{"formula": "As2Se3", "sg": "C2/m", "case": "niobium substitutional on arsenic (Nb_As) (3-fold site), 1 in 12", "xc": "PET-OMat-S (machine-learned potential)", "remark": "doubtful: it includes the strain energy of another functional's geometry", "substitution energy E_sub [eV]": -0.75}